First-principles data

* IrNi2CuAl4 (space group Pmm2), neutral Cu-on-Ir antisite (next to 8 Al, 3 Cu and 3 Ir), 32-atom cell: BEEF-vdW density of states within about 0.4 eV of the Fermi energy 0.323 states/eV per atom
* Y2HfN3 (space group I4/mmm), Bi dopant on an Y site, on 1 of 10 sublattice sites: optB88-vdW (remark: doubtful: it includes the strain energy of another functional's geometry) substitution energy 6.59 eV
* YZnGa2 (space group P4/mmm), Ca dopant on an Y site, on 1 of 8 sublattice sites: PBEsol substitution energy 1.09 eV
* theta-TaN, Mo dopant on a Ta site, on 1 of 18 sublattice sites: PBEsol+DMFT largest screened d-shell local moment in the paramagnetic phase 0.011 μB, maximum instantaneous local moment of a d shell 1.631 μB